DFT results

r2SCAN-D4//ωB97X-D3(BJ) predicts that the gas-phase ion-pair formation e⁻ + HfCpBr3 → HfBr3⁺ + Cp⁻ + e⁻ (remark: not checked against measurements) has a thermochemical threshold at 0 K of 10.21 eV. r2SCAN+rVV10 gives methoxo(methyl)bis(methylcyclopentadienyl)hafnium adsorbed on a full inhibitor layer of aniline (bound by aniline + OH* → C6H6N* + H2O; 4.2 per nm²) on amorphous HfO2 with 6.7 OH per nm² (1.19 nm² cell) (remark: one patch of a glass that a learned potential made) a closest approach of the molecule's Hf to any inhibitor H atom of 3.28 angstrom, a vertical distance of the precursor's Hf above the undisturbed layer's highest heavy atom of 1.6 angstrom and a net Bader charge on the adsorbed molecule of -0.01 e. LAK on r2SCAN geometries gives an In atom (neighbours O at 2.10, 2.11, 2.17 and 2.41 Å; nearest metal Zn at 2.98 Å; 2.06 Å from the defect) with the most spin in its sphere at an O vacancy (charge +1; the missing O was bonded to 2 In and 1 Ga; nearest metals In at 2.1 Å, In at 2.2 Å, Ga at 3.0 Å, In at 3.2 Å and Ga at 3.5 Å) in non-crystalline InGaZnO₄ (remark: not checked against measurements; a learned potential made the glass; it may ionize in a larger cell; the isotropic part lacks core polarization; this form is never the stable one in HSE06) a ¹¹⁵In isotropic hyperfine coupling constant of 4763 MHz, a ¹¹⁵In hyperfine coupling tensor principal component (smallest in magnitude) of 4681 MHz, a principal ¹¹⁵In hyperfine coupling constant of intermediate magnitude of 4682 MHz and a largest-magnitude principal value of the ¹¹⁵In hyperfine tensor of 4927 MHz. transition-state theory on optB88-vdW//r2SCAN+rVV10 gives the reaction [C6H4N3]* + Ru(tmm)(CO)3 → [C6H4N3]Ru(tmm)(CO)2* + CO (Ru(tmm)(CO)3 = tricarbonyl(trimethylenemethane)ruthenium) at a full inhibitor layer of benzotriazole (bound by benzotriazole → C6H4N3* + ½ H2; 4.7 per nm²), less one molecule per cell, on clean (111) surface of copper (1.48 nm² slab cell, gas phase at 10 Pa) (remark: not checked against measurements; with estimated vibrations) a log10 of net reaction events per site per second at 150 °C, disregarding competing reactions of -20.1, a log10 of net reaction events per site per second at 250 °C, disregarding competing reactions of -16.4 and a log10 of net reaction events per site per second at 350 °C, disregarding competing reactions of -13.8. harmonic transition-state theory on RPBE//rev-vdW-DF2 predicts that the reaction Ni(tmeda)* → Ni(CH3N(CH3)CH2CHN(CH3)CH3)* + H* on Si-terminated NiSi2(111) (tmeda: tetramethylethylenediamine) has a log10(kf/s⁻¹) at 200 °C of 4.6, a log10(kf/s⁻¹) at 300 °C of 6.4, a log10(kf/s⁻¹) at 400 °C of 7.6 and a base-10 logarithm of the per-site reverse rate constant in s⁻¹ at 300 °C and unit coverages of 8.9. HISS predicts that an O vacancy near the interface of amorphous HfO2 on amorphous InGaZn4O7 (1.0 Å into the amorphous HfO2 from interface 1, at a site bonded to 2 Hf + 1 Zn, Fermi level at the VBM of amorphous InGaZn4O7, against O2 molecules) (remark: one site in one model; a charge may be bound only by the small cell; not checked against measurements) has an E^f (q = +1) of 2.50 eV. PBEsol at r2SCAN's lattice predicts that a complex of a native O interstitial and a native O interstitial in low quartz (SiO₂) (C1-symmetric defect with net charge -2) (remark: further local modes may be missing) has an oxygen–oxygen bond distance in the defect centre of 1.467 angstrom. BEEF-vdW on rev-vdW-DF2 geometries gives an ordered monolayer of the thiol C6H5F9S (R-SH → RS* + ½ H2, R = 1H,1H,2H,2H-perfluorohexyl) on pristine (110) facet of W (grafting density 2.83 molecules/nm², 1 per simulation cell) (remark: this kind of calculation missed its lab check; such changes were mostly too negative) a work function shift relative to the uncoated surface of -0.13 eV. PBEsol + Landauer transport predicts that the (437̄1) twin-matrix interface in HCP ruthenium (remark: the same calculation in r2SCAN missed its lab check) has a RA product of 0.400 fΩ m², a mean electron reflectivity of 37.2 % and an area-normalized Landauer conductance of 0.9298 ×10¹⁵ S/m². r2SCAN + defect scattering theory gives F in an interstitial position in Al₃Zr (space group I4/mmm) (ZrAl3 prototype, tI16) (remark: not checked against measurements) a Δρ0,avg/c in the dilute limit of 25.3 μΩ cm per at.%, an a-axis residual resistivity per atomic percent in the dilute limit of 19.6 μΩ cm per at.% and a Δρ0,c per at.% in the dilute limit of 36.7 μΩ cm per at.%. PBE0-D3(BJ)//ωB97X-D3(BJ) gives the gas-phase ion-pair formation e⁻ + Cu(hfac)(vtms) → Cu(vtms)⁺ (rearranged) + hfac⁻ + e⁻ (hfac: hexafluoroacetylacetonato, vtms: vinyltrimethylsilane) (remark: not checked against measurements) a thermochemical threshold at 0 K of 6.53 eV. r2SCAN on HSE06 geometries predicts that a complex of C replacing Al and a vacant O site in alpha-Al₂O₃ (space group R3̄c) (charge 0, spin 1/2, about C1 symmetry, nucleus: Al with 6 O at 1.82 to 2.01 Å, 2.9 Å from the atom with the most spin) (remark: this charge is never the stable one; the isotropic part lacks core polarization) has an isotropic hyperfine parameter a for ²⁷Al of 15.6 MHz and a b(²⁷Al) = (A∥ − A_iso)/2 of 1.66 MHz. DFT-r2SCAN predicts that a Si dangling bond (backed by three Si, a centre of the Pb family) near the interface of SiO₂ on (001) silicon (model 2) (1.2 Å into the Si from interface 2, total charge 0, reaction: Si-H + H′2 → Si-H′ + HH′) (remark: one path at one site in one model; the reactants have a lower arrangement; the same calculation in HSE06 missed its lab check) has an EIS − [E(neutral passivated site) + E(H₂, gas)] of 0.44 eV. DD-PBE0 on HSE06 geometries predicts that a complex of C replacing N and H in an interstitial position in β-Si₃N₄ (charge -1, spin 1/2, on the N site with 3 Si at a mean 1.74 Å, about Cs symmetry, nucleus: Si with 4 N at 1.70 to 1.73 Å, 3.12 Å from the atom with the most spin) (remark: this charge is never the stable one) has a Voronoi atomic spin population ρ of 0.031 electrons. r2SCAN+rVV10 gives the reaction C2H2(g) → C2H2* (addition to dangling bonds; one C atom bonds to each site) at two neighbouring rebonded atoms at a step's foot (bare Si and bare Si) on otherwise H-covered Si(001)-2×1 with rebonded SB steps (4.73 nm² cell) (remark: this method missed its lab check on barriers; a barrierless path may exist) an activation energy from the adsorbed state of 0.06 eV, an ETS relative to separated reactants of -0.97 eV, a reverse barrier of 2.37 eV and an overall reaction barrier, maximum energy rise from any state to a subsequent state of 0.06 eV. ωB97M-V//ωB97X-D3(BJ) predicts that the gas-phase dissociative electron attachment e⁻ + Co(CO)2(NO)(OH2) → Co(CO)(NO)(OH2)⁻ (as loosely held pieces) + CO (remark: not checked against measurements; spin-contaminated) has a thermochemical threshold at 0 K of -0.12 eV. PBEsol on r2SCAN+rVV10 geometries gives an unsupported (010) thin film of brookite-phase TiO₂ with 6 cation layers (indices defined for lattice constants 9.2, 5.4, 5.1 Å, nothing adsorbed) (remark: not checked against measurements) a surface energy per unit area (mean of both faces) of 0.95 J/m² and an absolute electrostatic potential energy difference between the vacuum regions on either side of the slab of 0.00 eV. optB88-vdW//rev-vdW-DF2 predicts that CpH adsorbed on Ni(111) (remark: the same calculation in rev-vdW-DF2 missed its lab check on binding energies) has a Gibbs adsorption energy within the harmonic approximation at 200 °C and 10 Pa of -0.34 eV, a Gibbs adsorption energy within the harmonic approximation at 300 °C and 10 Pa of -0.07 eV and a Gibbs adsorption energy within the harmonic approximation at 400 °C and 10 Pa of 0.20 eV. PBEsol + Kubo-Greenwood gives randomly distributed substitutional S on N sites in HfN (space group Fm3̄m) (mean over directions with stationary atoms, defect-to-lattice-site ratio 12.0:100, or 24% of the nitrogen positions) (remark: not checked against measurements) a ρ0 of 45.3 uOhm cm and a concentration-normalised residual resistivity of the defects of 3.8 μΩ cm per % of sites. RPBE on r2SCAN geometries gives Ti-site Ga in amorphous Ti₄₂C₁₇N₄₁ (unweighted average over sites) (remark: not checked against measurements; a learned potential made the glass; some hops end in hardly any well; sites were chosen for an easy hop of the host's atom) an energy barrier for hopping into an adjacent Ti vacancy of 0.53 eV. DFT-r2SCAN gives a Ga atom (bonded to 5 O; 3.23 Å from the defect) at an O vacancy holding two H (charge +2; as one H on metal and a hydroxyl; the missing O was bonded to 1 In and 3 Ga; nearest metals Ga at 1.9 Å, Ga at 2.2 Å, Ga at 2.3 Å, In at 2.5 Å and Ga at 3.6 Å) in amorphous ternary oxide containing indium and gallium in a mole ratio of 1 to 5 (remark: such values missed their lab check; a learned potential made the glass) a ⁷¹Ga C_Q of -7.6 MHz and an EFG asymmetry parameter η of 0.67. DFT-r2SCAN predicts that an O atom (bonded to 2 In and 1 Zn; 3.65 Å from the defect) at interstitial H (charge +1; as a hydroxyl; nearest metals In at 2.6 Å, In at 2.6 Å, In at 2.7 Å, In at 3.1 Å and In at 3.3 Å) in a-InGaZnO (In:Ga:Zn = 3:1:2) (remark: not checked against measurements; a learned potential made the glass; without the cell's charged background, about 0.2 eV higher per unit of positive charge; with the core hole its sign may differ) has an initial-state O 1s core-level binding energy shift relative to the O average in the defect-free film of -0.31 eV and an initial-state O 1s core-level binding energy shift relative to the same atom in the defect-free structure of -0.02 eV. RPBE//rev-vdW-DF2 gives hydrogen adatom on hydrogen-precovered molybdenum (110) (5.3 × 10¹⁴ preadsorbed atoms/cm²) (1.12 nm² surface supercell) (remark: the same calculation in rev-vdW-DF2 missed its lab check on clean surfaces) an E_form (ref. H₂(g)) of -0.76 eV and a change in adsorbate binding energy from the clean surface (positive = weakened, negative = strengthened) of -0.18 eV. transition-state theory on ωB97M(2)//PBE0-D3(BJ) predicts that the gas-phase reaction Sn(hfac)2 + H2O → Sn(OH)(hfac) + Hhfac (hfac: hexafluoroacetylacetonato) (remark: not checked against measurements; the saddle lies below the separated products; the barrier from the reactants' complex may be much higher) has a lg(k′/s⁻¹) at 200 °C and 100 Pa coreactant partial pressure, pseudo-first-order of -2.7, a lg(k′/s⁻¹) at 300 °C and 100 Pa coreactant partial pressure, pseudo-first-order of -1.9 and a lg(k′/s⁻¹) at 400 °C and 100 Pa coreactant partial pressure, pseudo-first-order of -1.3.